crystal, space group, case, method, result, observed
half-Heusler HfPdSn, F4̄3m, +2.4% biaxial strain in the (111) plane, HSE06, theoretical direct band gap 1.572 eV, -
Zn₂GeTe₄, I4̄2m, -, HSE06, theoretical direct band gap 1.801 eV, -
potassium niobium oxide KNbO₃, Amm2, -, GW (G0W0@r²SCAN), theoretical direct band gap 4.428 eV, -
strontium magnesium oxide Sr₂Mg₃O₅, Immm, +0.8% uniaxial strain along [001], HISS, theoretical direct band gap 4.226 eV; total energy per atom referenced to zero strain 0.513 meV/atom; uniaxial tensile stress (negative in compression) 1.605 GPa, -
BSe, R3̄m, -, HSE06+D3(BJ), theoretical direct band gap 3.955 eV, -
cesium lead bromide CsPbBr₃, R3̄c, -, DD-RSH-CAM, theoretical direct band gap 3.258 eV, -
YScV2O8, I-4, -, LDA, theoretical direct band gap 2.464 eV, -
ordered ZnS₀.₂₅Se₀.₂₅Te₀.₅, R3m, -, HISS, theoretical direct band gap 1.743 eV, -
Cs₂MgI₂Cl₂, I4/mmm, "-2.25% uniaxial strain along [100], other dimensions held", PBEsol, theoretical direct band gap 3.397 eV, -
CuInSiTe4, I-4, -, HSE06, theoretical direct band gap 1.933 eV; hole eff. mass (directional harmonic avg.) 0.297 m0, -
ScSbSe₃, P2₁/m, -, r²SCAN0, theoretical direct band gap 2.181 eV, -
Ag3TaSSe3, R3m, -, DD-RSH-CAM, theoretical direct band gap 3.732 eV, -
CuAlSTe, Cc, +1% biaxial strain in the (001) plane, LDA, theoretical direct band gap 1.084 eV, -
ordered Na₀.₅Li₀.₅BeP, P3̄m1, -, HSE06, theoretical direct band gap 2.737 eV, -
Ru2Ge3, P-4c2, -, HSE06, theoretical direct band gap 0.779 eV, "band gap = 0.34 eV (high-temperature, thermal gap)"
ordered Sr₀.₅Ca₀.₅TiO₃, Pmc2₁, -, r²SCAN+rVV10, theoretical direct band gap 2.759 eV, -